Calculated properties

Task: estimate the WC result for Mg2Pb8TeS5Se4 (space group Amm2, orthorhombic) (remark: doubtful: it includes the strain energy of another functional's geometry).
Answer: heat of formation -0.68 eV/atom